Computed values

low-density a-InGaZnO4 model with ρ = 5.24 g·cm⁻³, Ga atom (bonded to 4 O; 3.87 Å from the defect) at an O vacancy holding two H (charge 0; as two H on metals; the missing O was bonded to 2 In and 2 Zn; nearest metals In at 1.9 Å, In at 2.2 Å, Zn at 2.3 Å, Zn at 2.3 Å and Ga at 3.4 Å) by r2SCAN (remark: such values missed their lab check; a learned potential made the glass) -> ⁷¹Ga C_Q 18.3 MHz, asymmetry η_Q of the quadrupole coupling tensor 0.69